[rev-vdW-DF2] substitutional Cl at the N site in a freestanding β-ZrNCl monolayer (remark: depends on the cell's size; a carrier spreads over the cell; such values missed their lab check): E(+2/+1) - E_VBM = 1.00 eV, E_CBM - E(+2/+1) = 0.91 eV, (+2/+1) charge transition level relative to the vacuum level = -5.87 eV
[ωB97M-V//ωB97X-D3(BJ)] the gas-phase dissociative ionization e⁻ + TaHCl4 → TaCl4⁺ + H + 2 e⁻ (remark: not checked against measurements): thermochemical reaction threshold ΔE(0 K) = 9.65 eV
[r2SCAN+rVV10] amorphous WO3, OH coverage 4.1 nm⁻² (native WOx model), reaction [C2H3O2]* + MoO2Cl2 → Cl* + [C2H3O2]MoO2Cl at a full inhibitor layer of acetic acid (bound by AcOH + OH* → C2H3O2* + H2O; 3.4 per nm²), less one molecule per cell,, A = 1.46 nm² per cell (remark: not checked against measurements; from a constrained structure, not a true saddle; one patch of a glass that a learned potential made): E_TS − E(separated reactants) = 1.19 eV, ΔE‡ (from the adsorbed state) = 2.01 eV
[r²SCAN] amorphous In-Ga-Zn oxide (In:Ga:Zn = 10:1:1), Ga atom (neighbours O at 1.80, 1.83 and 1.87 Å; nearest metal Zn at 3.13 Å; 1.9 Å from the defect) with the most spin in its sphere at an O vacancy (charge +1; the missing O was bonded to 3 In and 1 Ga; nearest metals Ga at 1.9 Å, In at 2.3 Å, In at 2.5 Å, In at 2.8 Å and In at 3.5 Å) (remark: not checked against measurements; a learned potential made the glass; this method's Ga and In couplings were 30 to 70% too small in two measured radicals; the isotropic part lacks core polarization; this form is never the stable one in HSE06): ⁶⁹Ga Fermi-contact hyperfine constant = 1304 MHz, gallium-69 principal hyperfine value of least magnitude = 1243 MHz, principal ⁶⁹Ga hyperfine coupling constant of intermediate magnitude = 1245 MHz, largest-magnitude principal value of the ⁶⁹Ga hyperfine tensor = 1423 MHz
[r²SCAN] CrB-type NbB (remark: not checked against measurements): electron-phonon coupling constant λ = 0.251, λ_tr (∥ a) = 0.244, λ_tr (∥ b) = 0.253, transport EPC constant λ_tr (c axis) = 0.245, logarithmic average phonon frequency ω_log = 35.0 meV
[HSE] diamond-cubic Ge, V_Ge center, at the measured lattice, charge -1, spin 1/2, about Cs symmetry, nucleus: Ge with 3 Ge at 2.49 Å, with the most spin (remark: probably depends on the cell's size; sensitive to the k-mesh; rough, as it's sensitive to the k-mesh; the isotropic part lacks core polarization): ⁷³Ge principal hyperfine coupling constant of smallest magnitude = -167 MHz, intermediate-magnitude principal value of the ⁷³Ge hyperfine tensor = -167 MHz, largest-magnitude principal value of the ⁷³Ge hyperfine tensor = -208 MHz
[r2SCAN+rVV10] amorphous SiO2 with one OH group to six Si (modelled as Si36O75H6), reaction Si-OH + H2 → Si-H + H2O of one molecule with one Si-OH bond, at one 1.62 Å bond picked for a low transition state, with the attacked Si bonded to 4 O, and the leaving O to 1 H and 1 Si at an angle of 114° to the bond, with the molecule beside it, before it reacts (remark: the glass is a bond-switching model): partial charge of the attacked silicon from Bader analysis = 3.25 e, net atomic charge of the leaving O from Bader analysis = -1.47 e, net Bader charge on the reacting molecule's attacking H = 0.02 e, net Bader charge on the transferring H = -0.01 e
[HSE06-D3//r2SCAN+rVV10] SiCl4 on amorphous SiO2 with fluorine at 4.1 per nm², molecularly adsorbed at 0.69 per nm² (remark: not checked against measurements; one small patch, and a learned potential made the glass; the surface is metastable, as it has a lower form): adsorption energy, defined as E(adsorbate/surface) − E(surface) − E(free adsorbate) = -0.60 eV
[r2SCAN+rVV10] t-ZrO2:Sc (P42/nmc) with 6.25% Sc on the cation sublattice and 1.56% charge-compensating V_O on the O sublattice, Zr30Sc2O63 SQS supercell, one configuration, matched to the polar phase's (111) plane at +2% biaxial strain, own lowest-energy orientation (remark: this method missed its lab check; the tetragonal cell is distorted, and is tetragonal only on average): relative energy with respect to the ferroelectric Pca2_1 film = 4.1 meV per formula unit
[PBE0-D3(BJ)] gas-phase reaction GeF(OH)3 → Ge(OH)3 + F: Ge-F bond length to the leaving ligand in the reactant = 1.724 Å, total Wiberg-Mayer bond order to the leaving ligand = 0.63, relaxed bond force constant k_relaxed for the bond that dissociates = 413 N/m, sum of Bader atomic charges over the leaving ligand in the reactant = -0.73 e, D_e to unrelaxed fragments = 536 kJ mol⁻¹
[HSE] one H atom captured by and sitting in an O vacancy of amorphous InGaZnO4, mean over the 4 sites having 2 Ga and 1 Zn as neighbours (remark: a learned potential made the glass; not checked against measurements): reaction energy (eV/H) for vacancy filling from gaseous H2, empty q = 0, filled q = +1, Fermi level pinned at the CBM, negative = favorable = -0.65 eV
[ωB97M-V/SMD//B3LYP-D4] cleavage of the Si–O bond in the Zr silicate model cluster Si(OH)3-OZr(OH)3 by aqueous H3PO4, associative pathway, 3 additional explicit waters, etchant concentration 1 mol/L (remark: this method missed its lab check; includes the metal's uptake of water; the metal may hold too few waters; forms with a further bridge, which can be much lower, were left out): Gibbs energy change ΔG for forming the prereaction complex from the separated reactants at 25 °C = -62.3 kJ mol⁻¹, free energy of the Si–O bond-forming transition state TS1 relative to the isolated reactants at 25 °C = -5.6 kJ mol⁻¹, Gibbs free energy change for forming the intermediate adduct from the separated reactants at 25 °C = -6.5 kJ mol⁻¹, Gibbs energy of the Si–O cleavage transition state (TS2) at 25 °C measured from the reactants at infinite separation = 6.4 kJ mol⁻¹, Gibbs free energy change from the separated reactants to the product complex at 25 °C = -23.5 kJ mol⁻¹
[DD-r2SCAN] diamond cubic Si in Fd-3m, Cl on Si's site, net spin 0 μB at charge +1 and 1 μB at charge 0 (remark: the spin is unsure; may be a broken-symmetry spin state; such values missed their lab check): free-to-bound emission linewidth at 0 K (electron capture in charge state +1) = 0.03 eV, emission FWHM at 0 K for hole capture in charge state 0 = 0.08 eV
[optB88-vdW//r2SCAN+rVV10] amorphous Si3N4 with 4.3 NH2 and 4.3 NH per 100 Å² of surface, reaction N-H* + Mo(MeCp)(CO)2(NO) → N-Mo(CO)2(NO)* + MeCpH (Mo(MeCp)(CO)2(NO) = dicarbonyl(methylcyclopentadienyl)(nitrosyl)molybdenum) at a full inhibitor layer of acetic acid (bound by AcOH + NH2* → C2H3O2* + NH3; 4.3 per nm²), A = 1.16 nm² per cell (remark: not checked against measurements; its edge-sharing tetrahedra may be unusually reactive; one patch of a glass that a learned potential made; the slab has a lower form): E_TS − E(separated reactants) = 1.66 eV, ΔE‡ (from the adsorbed state) = 2.74 eV, ΔE_TS = E_TS(with inhibitor) − E_TS(without inhibitor), best site on each surface = 1.21 eV, final-state energy with products adsorbed, relative to reactants at infinite separation = 0.15 eV, reaction energy from the separated reactants to the separated products = 1.15 eV
[LAK on r2SCAN geometries] amorphous indium gallium zinc oxide with an atomic ratio of In:Ga:Zn = 4:1:1, O atom (bonded to 1 In, 2 Ga and 1 Zn; 3.03 Å from the defect) at an O vacancy (charge +2; the missing O was bonded to 1 In, 1 Ga and 2 Zn; nearest metals In at 2.3 Å, Zn at 2.4 Å, Zn at 2.5 Å, Ga at 3.1 Å and Zn at 3.2 Å) (remark: such values missed their lab check; a learned potential made the glass; includes a lasting rearrangement of the glass): ¹⁷O quadrupole coupling constant (C_Q) = 4.06 MHz
[HSE06 on r2SCAN geometries] amorphous In-Zn oxide (In:Zn = 5:1), In atom (neighbours O at 2.09, 2.11, 2.13, 2.13 and 2.16 Å; nearest metal In at 3.28 Å; 4.83 Å from the defect) at an O vacancy (charge +1; the missing O was bonded to 1 In and 2 Zn; nearest metals In at 1.7 Å, Zn at 2.1 Å, Zn at 2.7 Å, In at 3.6 Å and In at 3.6 Å) (remark: not checked against measurements; a learned potential made the glass; this method's Ga and In couplings were 30 to 70% too small in two measured radicals; the isotropic part lacks core polarization; this form is never the stable one in HSE06): isotropic ¹¹⁵In HFCC = 94.0 MHz, principal value of A(¹¹⁵In) with the smallest magnitude = 90.0 MHz, second-strongest principal hyperfine coupling to the indium-115 nucleus = 90.0 MHz, ¹¹⁵In hyperfine coupling tensor principal component (largest in magnitude) = 103 MHz